{"compound": "initially bare tetragonal SrTiO3(001), TiO2-ended, after replacing 0.8 O per nm² by S", "system": "1.21 nm² cell", "method": "r2SCAN+rVV10", "remark": "a rebuilt layer, which a real surface needn't reach; from a provisional projection", "initial-state average ICOHP of the back bonds to O left unbroken, for surface Ti that gains 1 added S neighbours [eV]": -4.92}
{"compound": "clean aluminum (111) surface", "system": "ordered monolayer of the carboxylic acid C13H26O2 (R-COOH → RCOO* + ½ H2, R = dodecyl)", "method": "BEEF-vdW on rev-vdW-DF2 geometries", "remark": "not checked against measurements; a thicker slab binds a little more weakly; a small difference, which magnifies errors", "differential reaction energy per molecule from 3.63 to 4.15 molecules/nm² (negative = favorable) [eV]": -2.4, "differential reaction energy per molecule from 4.15 to 4.84 molecules/nm² (negative = favorable) [eV]": -1.7}